{"formula": "Fe4GaGeTe3", "sg": "P-3m1", "xc": "DFT-r2SCAN", "energy of formation [eV per atom]": -0.14}
{"formula": "SnSb4As3", "sg": "R3m", "xc": "DFT-r2SCAN", "bulk modulus [GPa]": 34}
{"formula": "Li₃MgB₆C₆", "sg": "P312", "xc": "DFT-r2SCAN", "theoretical band gap [eV]": 0.00}
{"formula": "Mg₃Ta₃W₂Au₄ intermetallic", "sg": "P4mm", "xc": "DFT-r2SCAN", "density [g/cm³]": 14.16, "energy above competing phases [meV/atom]": 24, "cohesive energy [eV/atom]": 5.24, "states at Fermi level [per eV per atom]": 0.39}